Q: What does r2SCAN+rVV10 give for the (0001) surface of Zr3Ta2Ga3 [P63/mcm]?
A: The WF is 3.66 eV.